First-principles data

The (100) surface of tetragonal CaCu₂Mg₂ in I4/mmm (4.2 Å film) was studied in r2SCAN+D3(BJ)-ATM (remark: doubtful), where its work function φ equals 3.33 eV.
tetragonal Ag₂CdInLa in P4/mmm was studied in MACE-MPA-0 (machine-learned potential) (remark: doubtful: it relaxed to a cell whose proportions differ from the given one's by over 8%), where its formation energy from the elements equals -0.23 eV per atom.
Within GGA-PBEsol, La2Rh2Pd in P4/mbm (remark: without LO-TO splitting) is found to have a highest phonon wavenumber at q = 0 (without LO–TO splitting) of 166 1/cm.
Within SevenNet-l3i5 (machine-learned potential), neutral antisite Fe on the Pd sublattice (Fe_Pd) in cubic Fe₂Pd in Fd-3m (24-atom cell, Pd-rich) is found to have a formation enthalpy of 0.96 eV.
The (001) surface of β-BH₄K (9.8 Å film) was studied in MS2, where its E_vac − E_CBM equals 0.61 eV.
A neutral In monovacancy (V_In) in tetragonal BaIn₂Sb in P4mm (32-atom cell, from the pure elements) was studied in GGA-PBEsol, where its formation enthalpy equals 0.56 eV.
I at the Se position (I_Se) (site 2 of 3) in orthorhombic ordered WS₀.₅Se₁.₅ in Imm2 (8.33% I) was studied in r2SCAN+rVV10, where its calculated largest gap near E_F equals 0.743 eV and its calculated gap between the highest occupied and lowest unoccupied levels equals 0.000 eV.
Within GGA-PBEsol, the (100) surface of tetragonal AgAuZr₂ in I4/mmm (8.5 Å film) is found to have a work function φ of 3.80 eV.
Within rev-vdW-DF2, a neutral Te monovacancy (V_Te) (site 3 of 4) in monoclinic ordered Sn₀.₄Ge₀.₆Se₀.₂Te₀.₈ in Cm (30-atom cell, from the pure elements) (remark: doubtful: it includes the strain energy of another functional's geometry) is found to have a formation enthalpy of 1.94 eV.
The (110) surface of cubic PPdRu in F-43m (7.8 Å film) was studied in HSE (remark: doubtful), where its work function φ equals 4.74 eV.
Within r2SCAN+D3(BJ)-ATM, vanadium at the Pd position in orthorhombic Pd₂Ta in Immm (1 in 18) is found to have a substitution energy E_sub of 1.42 eV.
The (010) surface of orthorhombic O₄TiV in Imm2 (5.6 Å film) was studied in HSE, where its net magnetization equals 0.17 μB/atom.
Within TASK, zircon-type DyO₄V is found to have a net magnetization of 0.83 μB/atom.
Within HISS, the (010) surface of monoclinic AlAs₄BGa₂ in Cm (3.8 Å film) (remark: doubtful: it includes the strain energy of another functional's geometry) is found to have a surface formation energy of 0.57 J/m2.
Au substituting for Ta in TaSi2 in P3112 (1 in 9) was studied in SCAN+rVV10, where its DOS within ~0.4 eV of E_F equals 0.289 states/eV per atom.
A neutral Nb vacancy (site 3 of 3) in Nb10Ge7 in P-31m (34-atom cell) was studied in r²SCAN (remark: doubtful: the result may have an error that comes from the set-up or the analysis), where its average nearest-neighbor outward relaxation at the defect site equals -0.049 Å.
Vanadium at the W position in trigonal ordered Rb₁.₅Na₀.₅WO₄ in P-3m1 (1 in 6) was studied in r²SCAN (remark: doubtful: two programs disagree under PBEsol), where its substitution energy E_sub equals 1.85 eV.
A neutral Hf monovacancy (v_Hf) (site 2 of 2) in rhombohedral C₅Hf₄V in R-3m (30-atom cell) was studied in r2SCAN+SOC, where its DOS within ~0.4 eV of E_F equals 0.248 states/eV per atom.
The (010) surface of monoclinic Ba₂Li₂S₅Zr in C2/m (8.0 Å film) was studied in optB88-vdW, where its ionization potential equals 5.10 eV.
Within DFT-LDA, Hg substituting for Al (next to 1 Cl) in Al2Te2ClI in Cm (1 in 12) (remark: doubtful: it includes the strain energy of another functional's geometry) is found to have a substitution energy E_sub of 2.59 eV.
Within GGA-PBEsol, Pb substituting for In in GdInO3 in P63cm (1 in 6) is found to have a substitution energy E_sub of 2.18 eV.
Within HSE, the (111) surface of Ir6Al2B in Fm-3m (18.1 Å film) is found to have a work function φ of 5.31 eV.
Within r2SCAN+D3(BJ), monoclinic Ga₅InS₅Te in Cm is found to have a density of 4.336 g/cm3, a mean nearest-neighbour distance of 2.372 Å, an a-axis length of 16.29 Å, a b-axis lattice constant of 3.715 Å, a c of 11.79 Å and an angle between the a and c axes of the conventional cell of 126.2 deg.
The (001) surface of cubic Ru₁₂W in Im-3 (7.1 Å film) was studied in r²SCAN, where its mean nearest-neighbour distance equals 2.465 Å, its film thickness (nucleus to nucleus) equals 5.892 Å and its minimum distance between any two atoms equals 2.440 Å.
Within GGA-PBEsol, monoclinic Ba₂O₅Y₂ in C2/m is found to have a polycrystalline shear modulus in the Voigt-Reuss-Hill approximation of 44.00 GPa, an E_VRH of 116.3 GPa, a Voigt-Reuss-Hill Poisson ratio ν_VRH of 0.322, a v_L (polycrystal) of 5.391 km/s, a polycrystalline shear wave velocity of 2.764 km/s and a Debye temperature Θ_D from the average sound velocity of 358.1 K.
monoclinic GaIn₅P₄Sb₂ in Cm was studied in HSE, where its calculated largest gap near E_F equals 0.262 eV and its calculated gap between the highest occupied and lowest unoccupied levels equals 0.262 eV.
A neutral B interstitial defect (Bᵢ) in tetragonal HfIr₉Sc₂ in P4/mmm (24-atom cell) was studied in optB88-vdW, where its DOS within ~0.4 eV of E_F equals 0.743 states/eV per atom.
Cd at the Ga position (Cd_Ga) (site 2 of 2) in hexagonal Ga₂S₃ (1 in 12) was studied in GGA-PBEsol, where its net spin magnetisation per cell equals 1 Bohr magnetons and its largest single-site spin moment (m_max) equals 0.335 Bohr magnetons.
Within DFT-LDA, orthorhombic ordered Hf₀.₅Ti₀.₅Pd₂ in Cmmm is found to have a calculated energy band gap of 0.00 eV.
Ag substituting for Cd (next to 1 S and 3 Te) in Cd3STe2 in P3m1 (3.7% Ag) was studied in r²SCAN, where its calculated largest gap near E_F equals 0.501 eV and its calculated gap between the highest occupied and lowest unoccupied levels equals 0.000 eV.
Au at the Hg position (Au_Hg) in orthorhombic Ag₂HgS₄Si in Pmn2₁ (1 in 4) was studied in r²SCAN, where its a-axis length equals 7.650 Å, its b-axis lattice constant equals 6.952 Å, its c equals 6.670 Å, its average distance from the impurity site to the 4 nearest atoms equals 2.643 Å and its volume change per atom equals -0.926 %.
A (110) surface slab of AlCo₃Pt₂ (about 8 Å thick ({110} on the underlying tetragonal axes)) was studied in GGA-PBEsol, where its DOS within ~0.2 eV of E_F equals 1.343 states/eV per atom, its spin polarization ratio near the Fermi energy equals -56.87 % and its largest single-site spin moment (m_max) equals 2.037 Bohr magnetons.